compound & symmetry & case & theory & ionization energy [eV] & measured \\
\hline
chalcopyrite CuInS2 & I-42d & (110) surface, 5.9 Å film & DFT-PBE & 5.22 & CuInS2 (I-42d): ionisation energy = 5.05 eV \\